First-principles data

Compound  Case  Method  Remark  Result
gas-phase dissociative electron attachment e⁻ + HfBr(NMe2)2 → Hf(NMe2)2 + Br⁻  -  PBE0-D3(BJ)//ωB97X-D3(BJ)  not checked against measurements  thermochemical threshold energy at 0 K 1.39 eV
hydrogen adatom on a single layer of GaSe in vacuum, with no substrate  -  rev-vdW-DF2  the same atoms are lower as another defect; not checked against measurements  formation energy when neutral (from H2 gas) 1.82 eV
adsorbate-free W (110) facet  surface W atom (bonded to H and 10 W, and to C of the adsorbate; level with the adsorbate-free surface's top heavy atom) beside reacted SiMe3(NHSiMe3) (split into C5H16NSi2 (on W) and CH3 (on W)), surface concentration Γ = 0.88 nm⁻²  PBEsol ΔSCF on r²SCAN+rVV10 geometries  its lab check passed, but had no case like this; other products may be lower  core-level W 4f7/2 binding energy (from the Fermi level, calibrated to one measured line) 31.23 eV; core-level W 4f7/2 binding-energy shift (relative to the substrate's own line) -0.16 eV
free pair of neutral gold and lead atoms  lowest-energy state found, classical scattering from the repulsive branch, as a function of c.m. collision energy  scalar-relativistic r²SCAN  not checked against measurements  momentum-transfer cross section (at 100 eV) 6.20 Å²; momentum-transfer cross section (at 300 eV) 4.16 Å²; momentum-transfer cross section (at 1000 eV) 2.45 Å²; momentum-transfer cross section (at 3000 eV) 1.41 Å²
double hexagonal close-packed La  r2SCAN-relaxed structure  r²SCAN + Boltzmann transport with a constant mean free path  not checked against measurements; the structure isn't fully relaxed; the lattice has imaginary phonons at 295 K in one or more functionals  transverse orbital magnetoresistance Δρ/ρ (averaged over three axes, with field times mean free path at 100 T nm) 4.2 %; transverse orbital magnetoresistance Δρ/ρ (averaged over three axes, with field times mean free path at 1000 T nm) 65 %; longitudinal orbital magnetoresistance Δρ/ρ (averaged over three axes, with field times mean free path at 100 T nm) 2.3 %; longitudinal orbital magnetoresistance Δρ/ρ (averaged over three axes, with field times mean free path at 1000 T nm) 32 %
amorphous InGaZnO4 of low density (5.53 g/cm³)  O atom (bonded to 1 In and 2 Ga; 2.80 Å from the defect) at interstitial H (charge +1; as a hydroxyl; nearest metals In at 2.6 Å, In at 2.6 Å, In at 2.7 Å, Ga at 2.8 Å and Ga at 2.8 Å)  LAK on r²SCAN geometries  such values missed their lab check; a learned potential made the glass; includes a lasting rearrangement of the glass  quadrupole coupling C_Q of ¹⁷O 5.72 MHz
gas-phase reaction MoO(OtBu)4 → MoO(OH)(OtBu)3 + Me2C=CH2  -  PBE0-D3(BJ)  not checked against measurements  activation enthalpy at 298 K (one step) 177.6 kJ/mol; activation entropy at 298 K and 1 bar (one step) 15 J/(mol K)
reaction TiCpCl* → Ti(Cp)* + Cl* on Al-terminated γ-TiAl(110)  -  harmonic transition-state theory on rev-vdW-DF2  this method missed its lab check on barriers  log10 of the forward rate constant in s⁻¹ (200 °C) 8.3; log10 of the forward rate constant in s⁻¹ (300 °C) 9.1; log10 of the forward rate constant in s⁻¹ (400 °C) 9.7; log10 of the backward rate constant in s⁻¹ (300 °C, per site at unit coverages) 10.6
gaseous Mn(OAc)  name: (acetato)manganese  ωB97M-V//ωB97X-D3(BJ)  -  ground-state spin multiplicity 7
isolated slab with 8 metal-atom layers built from bulk ferroelectric Pca21 Hf₀.₅Zr₀.₅O₂ in the (011) orientation  polar axis c, Hf and Zr in alternate planes, at -1.5% biaxial strain, bare, faces named by its polarization as cut  r²SCAN+rVV10  not checked against measurements; the film left that phase as it relaxed, and what it became depends on the search  mean bond length in cation layer 7 (counted from the polarization's positive face) 2.131 Å; mean bond length in cation layer 8 (counted from the polarization's positive face) 2.104 Å
β-phase Si₃N₄(0001) at coverages of 6.0 NH₂ nm⁻² and 6.0 NH nm⁻²  reaction N-H* + SiH3(NMe2) → N-SiH3* + HNMe2 (first ligand exchange), cell area 1.50 nm²  transition-state theory on HSE06-D3(BJ)//r²SCAN+rVV10 with a ωB97M-V cluster correction  r2SCAN+rVV10 missed its lab check on barriers  log10 of the rate constant of crossing the barrier in s⁻¹ (from the adsorbed state, 300 °C) 1.6; log10 of the rate constant of crossing the barrier in s⁻¹ (from the adsorbed state, 400 °C) 3.1
wurtzite AlN with Mg on 8.33% of the cation sites and Ta on 4.17% of the cation sites  stress-free, one quasi-random Al42Mg4Ta2N48 cell, single domain  hybrid DFT (HSE06)  not checked against measurements  piezoelectric constant e33 1.73 C/m²; piezoelectric constant e31 -0.60 C/m²; piezoelectric constant e15 -0.30 C/m²; piezoelectric constant e31,f of a clamped film -1.21 C/m²
cyclo[C(CH₂)CHCHCHCH](ads) on Rh(211)  -  r²SCAN+rVV10//rev-vdW-DF2  the same calculation in rev-vdW-DF2 missed its lab check on binding energies; the slab's lower magnetic state isn't used  harmonic free energy of adsorption at 10 Pa (200 °C) -2.81 eV; harmonic free energy of adsorption at 10 Pa (300 °C) -2.52 eV; harmonic free energy of adsorption at 10 Pa (400 °C) -2.23 eV
wurtzite AlN with Lu on 50% of the cation sites  stress-free, one quasi-random Al24Lu24N48 cell, uniform polarization reversal through the layered hexagonal structure  r²SCAN+rVV10  this method missed its lab check; real films switch at far lower fields  intrinsic coercive field from the path's steepest slope (forward) 12.9 MV/cm; intrinsic coercive field from the path's steepest slope (backward) 11.9 MV/cm
gas-phase release of a singly charged fluorine cation from MoHF₂⁺ to form MoHF  -  ωB97M-V//ωB97X-D3(BJ)  not checked against measurements  dissociation energy at 0 K 13.77 eV
non-crystalline AlOF  ligand transfer F* + SiCl2(CH3)2 → Cl* + SiFCl(CH3)2, which hands Cl to a top Al atom (originally bonded to 4 F and 2 O), 1.39 nm² supercell  HSE06-D3(BJ)//r²SCAN+rVV10  not checked against measurements; one site of one small amorphous model; the starting site has a lower form  adsorption energy before reaction (negative if bound) -0.90 eV; reaction energy (from the separated reactants to the separated products) -0.18 eV; reaction energy (from the separated reactants to the adsorbed products, before desorption) -1.35 eV; desorption energy of the gaseous product 1.17 eV